Simulation summary

BaPdIn in C2/m | r2SCAN | product of resistivity and electron mean free path along the least favourable axis: 59.5 ×10⁻¹⁶ Ω m²
Hf2TiNi3PdAs4 in Pm | r2SCAN | product of resistivity and electron mean free path along the least favourable axis: 165 ×10⁻¹⁶ Ω m²
Mg5Ga6 in Cmmm | r2SCAN | product of resistivity and electron mean free path along the least favourable axis: 44.9 ×10⁻¹⁶ Ω m²
Sc4Rh2Pt3 in C2/m, monoclinic | r2SCAN | product of resistivity and electron mean free path along the least favourable axis: 20.3 ×10⁻¹⁶ Ω m²